First-principles data

At the DFT-r2SCAN level, neutral antisite calcium on the rhodium sublattice (Ca_Rh) in CaMg₄Rh in Pmma (relative to the pure elements, supercell of 48 atoms) shows a formation energy of 3.2 eV.
At the DFT-HSE06 level, a neutral yttrium vacancy (V_Y) in YRh₄CuGa₂ in P4/mmm (relative to the pure elements, supercell of 32 atoms) (remark: doubtful: it includes the strain energy of another functional's geometry) shows a formation energy of 4.4 eV.
According to optB88-vdW, a neutral selenium vacancy (V_Se) (site 6 of 7) in Ti₂Pt₂Se₇Te in Pm (relative to the pure elements, supercell of 24 atoms) (remark: doubtful: it includes the strain energy of another functional's geometry) has a formation energy of 1.6 eV.
At the OFR2 level, a neutral sulfur vacancy (V_S) (site 2 of 2) in BaSrCu₂S₂F₂ in P4mm (relative to the pure elements, supercell of 32 atoms) (remark: doubtful: it includes the strain energy of another functional's geometry) shows a formation energy of 3.3 eV.
According to DFT-HSE06, a neutral Co vacancy (next to 12 Ni) in Co3Ni7 in C2/m (30-atom cell, Ni-rich) (remark: doubtful: it includes the strain energy of another functional's geometry) has a formation energy of 1.3 eV.
At the r2SCAN+SOC level, a neutral V vacancy (site 2 of 4) in V15Ru in Pm-3m (32-atom cell, Ru-rich) shows a formation energy of 2.2 eV.
At the DFT-r2SCAN level, a neutral chromium vacancy (V_Cr) in LaCr₆S₈ in R-3 (relative to the pure elements, supercell of 30 atoms) (remark: doubtful: it includes the strain energy of another functional's geometry) shows a formation energy of -0.9 eV.
At the MACE-MPA-0 (machine-learned potential) level, neutral antisite nitrogen on the silicon sublattice (N_Si) in CaRhSiN in P4/nmm (relative to the pure elements, supercell of 32 atoms) shows a formation energy of 3.1 eV.
At the DFT-HSE06 level, a neutral strontium vacancy (V_Sr) in Sr₂Pt₄PdGa₃ in P-4m2 (relative to the pure elements, supercell of 30 atoms) (remark: doubtful: it includes the strain energy of another functional's geometry) shows a formation energy of 3.4 eV.
According to DFT (LDA), a neutral tin vacancy (V_Sn) (site 3 of 3) in Sr₂MgGa₃Sn₄ in C222 (relative to the pure elements, supercell of 30 atoms) (remark: doubtful: it includes the strain energy of another functional's geometry) has a formation energy of 0.9 eV.
According to DFT-PBEsol, a neutral H vacancy (6-fold site) in a sheet of LaH2Cl (72-atom cell, from the pure elements) has a formation energy of 1.1 eV.
According to PET-OMat-S+D3(BJ) (machine-learned potential), neutral interstitial hydrogen (Hᵢ) in Ga₂Al₃As₄Sb in Imm2 (relative to the pure elements, supercell of 30 atoms) has a formation energy of 1.3 eV.
According to DFT-HSE06, a neutral strontium vacancy (V_Sr) in SrBiAs in Cmcm (relative to the pure elements, supercell of 30 atoms) (remark: doubtful: it includes the strain energy of another functional's geometry) has a formation energy of 3.6 eV.
According to DFT-r2SCAN, a neutral silver vacancy (V_Ag) in YAgSeTe in Cmm2 (relative to the pure elements, supercell of 32 atoms) has a formation energy of 0.7 eV.
At the MACE-MPA-0 (machine-learned potential) level, a neutral selenium vacancy (V_Se) (site 1 of 3) in TiPtSe₃Te in P3m1 (relative to the pure elements, supercell of 24 atoms) (remark: doubtful: it includes the strain energy of another functional's geometry) shows a formation energy of 1.9 eV.
At the OFR2 level, a neutral calcium vacancy (V_Ca) (16-fold site) in Ca₃Pt₇Al₂ in C2/m (relative to the pure elements, supercell of 36 atoms) (remark: doubtful: it includes the strain energy of another functional's geometry) shows a formation energy of 2.5 eV.
At the DFT-r2SCAN level, neutral antisite silicon on the platinum sublattice (Si_Pt) (site 4 of 4) in TiPt₄Pd₃Si₈ in Pm (relative to the pure elements, supercell of 32 atoms) shows a formation energy of 3.1 eV.
At the DFT (LDA) level, a neutral In vacancy (site 1 of 5) in In5Al2P4Sb3 in Cm (42-atom cell, from the pure elements) (remark: doubtful: it includes the strain energy of another functional's geometry) shows a formation energy of 1.9 eV.
At the r2SCAN+rVV10 level, a neutral Se interstitial in Cu6MnWSe8 in P-4m2 (32-atom cell, from the pure elements) (remark: doubtful: it includes the strain energy of another functional's geometry) shows a formation energy of 1.1 eV.
At the DFT-HSE06 level, a neutral chlorine vacancy (V_Cl) in MnCl₂Br₂ in P-1 (relative to the pure elements, supercell of 30 atoms) (remark: doubtful: it includes the strain energy of another functional's geometry) shows a formation energy of 0.3 eV.
According to DFT-PBEsol, a neutral tantalum vacancy (V_Ta) in TiTaNb in P3m1 (relative to the pure elements, supercell of 27 atoms) has a formation energy of 2.5 eV.
According to DFT-HSE06, a neutral Au vacancy (site 1 of 3) in Ni3Au3InSn5 in P3m1 (36-atom cell, from the pure elements) (remark: doubtful: it includes the strain energy of another functional's geometry) has a formation energy of 1.2 eV.
According to r2SCAN+rVV10, a neutral O vacancy (site 2 of 3) in Hf3SnO8 in C2/m (36-atom cell, from the pure elements) has a formation energy of 5.1 eV.
According to vdW-DF-cx, a neutral silicon vacancy (V_Si) in LaAuSi in P6₃/mmc (relative to the pure elements, supercell of 24 atoms) (remark: doubtful: it includes the strain energy of another functional's geometry) has a formation energy of 2.3 eV.
According to DFT-PBEsol, a neutral calcium vacancy (V_Ca) in CaHfO₃ in Imma (relative to the pure elements, supercell of 30 atoms) has a formation energy of 9.3 eV.
According to DFT-r2SCAN, the neutral titanium self-interstitial (Tiᵢ) in Ti₂Se₃ in P2₁/m (30-site supercell, μ_Se at the Se-rich limit) has a formation energy of 2.6 eV.
According to MACE-MPA-0 (machine-learned potential), neutral interstitial lithium (Liᵢ) in KTaO₃ in C2/m (relative to the pure elements, supercell of 30 atoms) has a formation energy of -0.2 eV.
At the DFT-PBEsol level, neutral interstitial oxygen (Oᵢ) in Nb₂Cr in I4/mmm (27-site supercell, μ_Nb at the Nb-rich limit) shows a formation energy of -2.0 eV.
At the DFT (LDA) level, neutral antisite indium on the gallium sublattice (In_Ga) (next to 1 In and 3 Se) in In₂Ga₂SeTe₃ in P3m1 (relative to the pure elements, supercell of 32 atoms) (remark: doubtful: it includes the strain energy of another functional's geometry) shows a formation energy of -0.3 eV.
According to PET-OMat-S (machine-learned potential), neutral interstitial hydrogen (Hᵢ) in Ba₂MnS₃ in Pnma (relative to the pure elements, supercell of 48 atoms) (remark: not the ground state) has a formation energy of 0.9 eV.
According to DFT-r2SCAN, a neutral tellurium vacancy (V_Te) (site 2 of 3) in CdZn₃STe₃ in Pm (relative to the pure elements, supercell of 32 atoms) has a formation energy of 3.5 eV.
At the OFR2 level, a neutral strontium vacancy (V_Sr) (site 2 of 2) in Sr₂CuSi in R3m (relative to the pure elements, supercell of 28 atoms) (remark: doubtful: it includes the strain energy of another functional's geometry) shows a formation energy of 2.2 eV.